Simulation summary

Task: estimate the HSE06 result for a substitutional iridium impurity at the hafnium site (IrHf) in m-HfO2 (charge -2, spin 1/2, about C1 symmetry, nucleus: O with 1 Ir at 1.93 Å and 2 Hf at 2.01 to 2.12 Å, 1.93 Å from the atom with the most spin) (remark: this charge is never the stable one).
Answer: isotropic ¹⁷O hyperfine coupling a -3.54 MHz, axial ¹⁷O hyperfine coupling b (A∥ = a + 2b) -15.1 MHz, quadrupole coupling eQVzz/h of ¹⁷O -3.49 MHz, field-gradient asymmetry η 0.49, net spin on the atom (in its Voronoi cell) 0.091 electrons and net s spin on the atom (in its PAW sphere) 0.001 electrons

Q: What does ωB97X-D3(BJ) give for the gas-phase proton-transfer reaction Ti(CH3O)2Br2 + CH3OH → Ti(CH3O)3Br + HBr?
A: The Ti-Br distance (reacting bond in the first reactant) is 2.36 Å, the Ti-Br Mayer bond order (reacting bond in the first reactant) is 1.02, the Hirshfeld charge on the Ti in the first reactant is 0.49 e, the H-O distance (reacting bond in the second reactant) is 0.96 Å and the H-O Mayer bond order (reacting bond in the second reactant) is 0.98.

Task: estimate the PBEsol on HSE06 geometries result for the aluminum-scandium pair (AlHf–ScHf) in HfZrO4 in #7 (polar orthorhombic phase, Hf and Zr in alternate (001) planes, charge -1, spin 1/2, about C1 symmetry, nucleus: O with 1 Sc at 2.04 Å, 1 Zr at 2.11 Å and 1 Hf at 2.16 Å, 2.81 Å from the atom with the most spin) (remark: this charge is never the stable one).
Answer: isotropic ¹⁷O hyperfine coupling a -6.04 MHz, axial ¹⁷O hyperfine coupling b (A∥ = a + 2b) -9.20 MHz, quadrupole coupling eQVzz/h of ¹⁷O 1.30 MHz and net spin on the atom (in its Voronoi cell) 0.058 electrons

Task: estimate the PBEsol on HSE06 geometries result for the gallium-magnesium pair (GaAl–MgAl) in alpha-Al2O3 (charge +1, spin 1, about C1 symmetry, nucleus: O with 3 Al at 1.88 to 2.06 Å and 1 Mg at 2.34 Å, with the most spin).
Answer: isotropic ¹⁷O hyperfine coupling a -11.7 MHz, axial ¹⁷O hyperfine coupling b (A∥ = a + 2b) -36.8 MHz, quadrupole coupling eQVzz/h of ¹⁷O -6.88 MHz and net spin on the atom (in its Voronoi cell) 0.481 electrons